Calculated properties

YGa<sub>6</sub> on InAlP<sub>2</sub> (110) was studied in r2SCAN with HSE06 band edges (remark: this method failed its lab check), where its electron barrier equals 1.09 eV and its hole barrier equals 1.14 eV.

PtBi<sub>2</sub> on Ge (001) was studied in r2SCAN with HSE06 band edges (remark: this method failed its lab check), where its electron barrier equals 0.52 eV and its hole barrier equals 0.13 eV.

Ti<sub>2</sub>N on 3C-SiC (001) was studied in r2SCAN with HSE06 band edges (remark: this method failed its lab check), where its electron barrier equals 0.41 eV and its hole barrier equals 1.81 eV.

Zr2Cu on H-terminated diamond(001) was studied in r2SCAN with HSE06 band edges (remark: this method failed its lab check), where its electron barrier equals 4.18 eV and its hole barrier equals 1.12 eV.

Within r2SCAN with hybrid band edges, the Zr<sub>x</sub>Hf<sub>1−x</sub>O<sub>2</sub> (x = 0.6)/1L MoS<sub>2</sub> insulator-semiconductor interface (remark: a learned potential made the glass; this method failed its lab check) is found to have an electron barrier of 2.034 eV and a hole barrier of 1.511 eV.

Within r2SCAN with HSE06 band edges, AgZn on ZnO (000-1) (remark: this method failed its lab check) is found to have an electron barrier of 0.25 eV and a hole barrier of 2.25 eV.

Y<sub>3</sub>Si<sub>5</sub> on Si (110), with Ge segregation was studied in r2SCAN with HSE06 band edges (remark: this method failed its lab check), where its electron barrier equals 0.42 eV and its hole barrier equals 0.70 eV.

Within r2SCAN+rVV10 with HSE06 band edges, the Sb (0001)/monazite-structured LaPO<sub>4</sub> (010) interface is found to have an electron barrier of 3.82 eV.

Within r2SCAN+rVV10 with HSE06 band edges, ZrB<sub>12</sub> (110)/Ca<sub>2</sub>Ga<sub>2</sub>O<sub>5</sub> (010) (remark: this method failed a lab check: a barrier's change between two metals on one substrate) is found to have an electron barrier of 0.46 eV and a hole barrier of 3.54 eV.

ScRh on SiGe (110) was studied in r2SCAN with HSE06 band edges (remark: this method failed its lab check), where its electron barrier equals 0.57 eV and its hole barrier equals 0.46 eV.

Within r2SCAN with HSE06 band edges, TiPt8 on Si(001) (remark: this method failed its lab check) is found to have an electron barrier of 0.57 eV and a hole barrier of 0.55 eV.

the Hf<sub>0.7</sub>Sc<sub>0.3</sub>O<sub>1.85</sub>/4H-SiC insulator-semiconductor interface was studied in r2SCAN with hybrid band edges (remark: a learned potential made the glass; this method failed a lab check: barrier for electrons), where its electron barrier equals 0.863 eV.